Calculated properties

Within r2SCAN+rVV10 with HSE06 band edges, ferroelectric orthorhombic HfO₂(100) on top of Ge₂As₂Te₅(0001) is found to have a valence offset (film less substrate) of -3.15 eV and a conduction offset (film less substrate) of 2.44 eV.
Within r2SCAN+rVV10 with HSE06 band edges, MoSi₂(110)/Pr₂O₂S(0001), coincidence cell 4 (remark: this method failed a lab check: a barrier's change between two metals on one substrate; 4f levels left out) is found to have an electron barrier of 1.15 eV and a hole barrier of 2.73 eV.
Within r2SCAN with HSE06 band edges, Rh2Si on GaP(001) (remark: this method failed a lab check: a barrier's change between two contacts on one III–V crystal; this method failed a lab check: a barrier's change between two nitrides or other such compounds on Si or Ge) is found to have an electron barrier of 1.24 eV and a hole barrier of 0.999 eV.
GaAs0.875P0.125/In0.8125Ga0.1875P on GaAs(001) was studied in HSE06+SOC, where its electron barrier from the first layer into the second equals -0.148 eV, its hole barrier from the first layer into the second equals 0.311 eV, its calculated first layer's gap equals 1.40 eV and its calculated second layer's gap equals 1.56 eV.
Ba0.5Sr0.5ZrO3/La0.5Y0.5LuO3 on Ba0.5Sr0.5HfO3(001) was studied in a dielectric-dependent hybrid+SOC (remark: this method failed a lab check: barrier for electrons), where its electron barrier from the first layer into the second equals 1.72 eV.
Within r2SCAN+rVV10 with HSE06 band edges, Ia-3 Gd2O3(110) on Pnma GdAlO3(001) (remark: 4f levels left out) is found to have a valence offset (film less substrate) of 0.182 eV and a conduction offset (film less substrate) of -1.26 eV.
an amorphous SiO₂/HfO₂ gate stack with 75% Lu–25% Ca oxide dipole layer was studied in r²SCAN (remark: a learned potential made the glass), where its threshold shift equals -0.442 V, its added thickness equals 2.33 Å and its energy per cation from its crystalline oxide equals -0.070 eV.
the SiC₂N₄(110)/SnO₂(110) interface was studied in r2SCAN+rVV10, where its work of separation equals 1.27 J/m², its shortest distance across equals 1.65 Å and its interface dipole equals -0.286 eV.
Fm-3m Ag(100) on F-43m InSb(100) was studied in r2SCAN+rVV10 with HSE06 band edges (remark: this method failed a lab check: a barrier's change between two metals on one substrate), where its hole barrier equals 0.0679 eV.
BL RhNiTe₄ was studied in r2SCAN+rVV10 (remark: this method failed a lab check: work of separation), where its work of separation equals 0.734 J/m².
monoclinic MoO₂(100)/TaVO₅(100), coincidence cell 2 was studied in r2SCAN+rVV10 with HSE06 band edges (remark: this method failed a lab check: a barrier's change between two metals on one substrate), where its electron barrier equals 0.0191 eV and its hole barrier equals 3.48 eV.
the a-ZrO₂/Bi₃Cu interface was studied in r²SCAN (remark: a learned potential made the glass; this method failed a lab check: effective work function on HfO₂), where its effective work function equals 4.37 eV.